## SrHfO₃ (perovskite, 8 f.u.) with 1 Al-for-Hf and 1 Ta-for-Hf substitutions, lowest arrangement found, stress-free, space group P-1, pseudocubic axes a ≤ b ≤ c
PBEsol on r2SCAN+rVV10 geometries results
remark: this method missed its lab check
optical dielectric constant ε_opt (E ∥ a): 4.46
high-frequency relative permittivity ε∞ in the b direction: 4.46
optical dielectric constant along the c axis: 4.47

## CaAl₂ (Fd3̄m), random substitution of calcium by aluminum, 5.9 per 100 lattice sites, or 18% of the Ca sites
r2SCAN on PBEsol geometries results
N(EF): 0.41 states/(eV atom)

## gaseous LaH3, name: lanthanum trihydride
ωB97X-D3(BJ) results
mode 1 harmonic frequency (6 modes sorted low to high): 287 cm^-1
mode 2 harmonic frequency (6 modes sorted low to high): 518 cm^-1
mode 3 harmonic frequency (6 modes sorted low to high): 519 cm^-1
mode 4 harmonic frequency (6 modes sorted low to high): 1367 cm^-1
mode 5 harmonic frequency (6 modes sorted low to high): 1368 cm^-1
mode 6 harmonic frequency (6 modes sorted low to high): 1438 cm^-1

## adsorbed layer of P atoms on Ni/Si-terminated NiSi(111), 1.16 nm² cell
rev-vdW-DF2 results
remark: not checked against measurements
mean energy of formation per adsorbate from PH₃(g) and H₂(g) at 13.8 per nm²: -0.47 eV
mean energy of formation per adsorbate from PH₃(g) and H₂(g) at 15.5 per nm²: -0.28 eV

## wurtzite-type GaN substituted with beryllium on 12.5% of the cation sites and compensating nitrogen vacancies on 4.17% of the nitrogen sites, stress-free, one quasi-random Ga42Be6N46 cell
PBEsol results
remark: not checked against measurements
longitudinal acoustic velocity along c (open circuit): 7.92 km/s

## β-Si₃N₄, titanium interstitial defect, net spin 2 μB at charge +2 and 3 μB at charge +1
HISS results
remark: this method missed its lab check
(2+/+) double donor level above the valence band: 3.37 eV
(2+/+) double donor level below the conduction band: 3.25 eV

## CpH adsorbed on Si-terminated CoSi2(111)
rev-vdW-DF2 results
remark: this method missed its lab check on binding energies
ΔG_ads (harmonic approximation, 200 °C, 10 Pa): 0.36 eV
ΔG_ads (harmonic approximation, 300 °C, 10 Pa): 0.66 eV
ΔG_ads (harmonic approximation, 400 °C, 10 Pa): 0.94 eV

## reaction in water in which H₂O₂, acting with NH₃, oxidizes the Ge–Si bond of GeH₂(SiH₃)-SiH₃ (a molecular model of SiGe), 3 further explicit waters, etchant at 1 mol/L, its parts already together, multistep oxidation
PBE0-D3(BJ)/SMD//B3LYP-D4 results
remark: this method missed its lab check; the vibrations don't confirm a saddle; ωB97M-V's barriers for Ge and SiGe are far above those from measured etch rates
Gibbs free energy barrier at 25 °C (largest rise from the reactants or any preceding minimum): 85.0 kJ mol⁻¹
log10 k (Eyring, per bond, k in s⁻¹, 25 °C, 1 M preassociated etchant): -2.1

## interstitial O in amorphous In-Ga-Zn-O with an In:Ga:Zn atomic ratio of 4:1:1, at a site where it rests at charge 0 as a peroxide ion, with O bonded to In at 2.22 Å, In at 2.30 Å, In at 2.30 Å, and O bonded to In at 2.16 Å, In at 2.17 Å
HSE06 (relaxed in HSE06) results
remark: a learned potential made the glass; not checked against measurements, and a related check on crystals missed; one site in one model; includes a lasting rearrangement of the glass
(0/−) acceptor level below the conduction band: 0.11 eV
(−/2−) double acceptor level below the conduction band: 1.09 eV
(0/2−) transition level above the valence band: 1.59 eV
(0/−) acceptor level above the valence band: 2.08 eV
(−/2−) double acceptor level above the valence band: 1.10 eV

## Ca₅Ge₃ (I4/mcm), r2SCAN structure
r2SCAN results
remark: the structure isn't fully relaxed; its Fermi surface is small, so slight doping could change this greatly
ρλ along the a axis at constant λ: 187 ×10⁻¹⁶ Ω m²
(ρ₀λ)_c, constant mean free path: 157 ×10⁻¹⁶ Ω m²
resistivity times electron mean free path (same λ for all states, from the directional mean of the conductivity): 176 ×10⁻¹⁶ Ω m²

## bare amorphous InGaZnO4, C atom (bonded to 3 H and C; C-C 1.52 Å) of intact adsorbed AlMe2(OiPr), coverage 0.86 per nm²
HSE06 ΔSCF on r2SCAN+rVV10 geometries results
remark: its lab check passed, but had no case like this; one small patch, and a learned potential made the glass
C 1s XPS binding energy referred to the vacuum level of the surface before adsorption and calibrated to a single measured peak: 290.06 eV

## bulk cubic P-43m ZrO2
LDA on r2SCAN+rVV10 geometries results
remark: not checked against measurements
energy difference E − Em (m: bulk monoclinic P21/c phase): 65.1 meV per cation

## CH₂CO* + O* → CHCO* + OH* on Rh(111)
harmonic transition-state theory on RPBE//rev-vdW-DF2 results
remark: a lower path, on which other bonds change too, may exist
log10 k_fwd (s⁻¹ per site, unit coverages) at 200 °C: 1.1
log10 k_fwd (s⁻¹ per site, unit coverages) at 300 °C: 3.4
log10 k_fwd (s⁻¹ per site, unit coverages) at 400 °C: 4.9
log10 of the reverse rate coefficient in s⁻¹ per surface site at 300 °C, for unit coverages of the reacting species: 2.4

## vacancy of S beside a vacancy of S across the layer in free-standing monolayer SnS (puckered)
dielectric-dependent range-separated hybrid r2SCAN results
remark: an unsure charge correction; such values missed their lab check
(2+/+) double donor level above the valence band: 1.01 eV
(2+/+) double donor level below the conduction band: 2.07 eV
CTL (+2/+1) w.r.t. vacuum: -4.66 eV
(−/2−) double acceptor level above the valence band: 2.18 eV
(−/2−) double acceptor level below the conduction band: 0.90 eV
CTL (-1/-2) w.r.t. vacuum: -3.49 eV

## zinc-blende AlP (F4̄3m), chlorine on the phosphorus site, charge +2
HSE06 results
on-site IFC of Cl (isotropic): 2.4 eV/Å²

## freestanding anatase (I41/amd) TiO₂ (101) slab with 4 cation layers, 2×1 cell, with 5 H2O taken up on each face per 39 Å² cell
r2SCAN+rVV10 results
remark: not checked against measurements
mean QTAIM charge of the cations in cation plane 1 from the surface (top and bottom averaged): 2.34 e
mean QTAIM charge of the cations in cation plane 2 from the surface (top and bottom averaged): 2.36 e

## AlNi₃ (Pm3̄m), B at a vacancy trap on the Al sublattice
r2SCAN results
remark: not checked against measurements; run without spin, though r2SCAN would give the crystal moments
common logarithm of the vacancy content per matrix atom that puts half of the B in B–vacancy complexes at 100 °C: -9.7
common logarithm of the vacancy content per matrix atom that puts half of the B in B–vacancy complexes at 400 °C: -6.4
common logarithm of the vacancy content per matrix atom that puts half of the B in B–vacancy complexes at 800 °C: -5.0

## (2×1)-reconstructed Si(100) surface with each dimer bearing one H and one OH, the latter always on the same side of the row, and then 2.5 × 10¹⁴ cm⁻² of Cl put in place of OH, recoil ejection of Cl from the surface, kick along the outward normal to the Cl atom, which has 1 Cl-Si bond to the surface and lies 0.16 Å below the highest atom, 1.18 nm² cell at 0 K, one trajectory after a recoil of 5.048 eV
r2SCAN molecular dynamics results
maximum restoring force F_max on Cl: 2.62 eV/Å
outward normal displacement of Cl at peak force: 0.59 Å
trajectory angle to the surface normal upon detachment of the chlorine: 19 deg
E_kin,∥(Cl) on clearing the surface: 0.07 eV
E_kin of the slab at the instant the ejected Cl clears the surface: 0.32 eV
max. displacement in the slab as the Cl gets clear: 0.43 Å

## polar Pca2₁ ZrO₂ containing Ca on 3.12% of cation sites together with compensating O-site vacancies on 1.56% of O sites, (001) film at -3% biaxial strain, one quasi-random Zr31CaO63 cell, uniform polarization reversal through the tetragonal structure
r2SCAN results
remark: the same calculation in r2SCAN+rVV10 missed its lab check; real films switch at far lower fields
intrinsic coercive field from the maximum slope of the switching path, forward: 8.3 MV/cm
intrinsic coercive field from max. dE/dP along the path, backward switching: 6.7 MV/cm

## the reaction CH2C(CH2)NH* → CH2C(CH2)N* + H* on Ni-terminated δ-Ni2Si(100) (axes b < a < c)
RPBE//rev-vdW-DF2 results
remark: not checked against measurements
energy change of the surface reaction, each species adsorbed on its own: 0.29 eV

## Al3Ir (P63/mmc), antisite disorder, long-range order parameter 0.75, where 1 is ordered and 0 random
r2SCAN on PBEsol geometries results
remark: the perfect host distorts too; the lattice partly rebuilt itself on relaxing
N(EF): 0.22 states/(eV atom)
ΔE per atom with respect to the ideal crystal: 0.142 eV/atom

## reaction InH₂F⁺(g, rearranged) → InH₂(g) + F⁺(g)
ωB97M-V//ωB97X-D3(BJ) results
remark: not checked against measurements
energy change on dissociation at 0 K: 14.29 eV

## freestanding (001)-oriented tetragonal HfO₂ (P42/nmc) thin film with a thickness of 2 cation layers, indexed on a 3.6 × 3.6 × 5.2 Å cell, in-plane lattice relaxed, with areas as cut, bare, held to its symmetry
r2SCAN+rVV10 results
remark: not checked against measurements; keeps its phase only while its symmetry is held
effective CN in cation plane 1, numbered from the surface inward and averaged over both faces: 4.9

## 2H-WS2 (P63/mmc), Pb on W's site, in the growth that favours it most, with chemical potentials relative to the elements of -1.34 eV for Pb and -2.74 eV for W
r2SCAN+rVV10 with HSE06 band edges results
remark: not checked against measurements
formation energy E_f of the defect with charge -1 for a Fermi level at the top of the valence band: 5.91 eV
formation energy E_f of the defect with charge -2 for a Fermi level at the top of the valence band: 6.96 eV
formation energy E_f of the defect with charge -3 for a Fermi level at the top of the valence band: 8.85 eV
formation energy with the Fermi level at midgap: 5.12 eV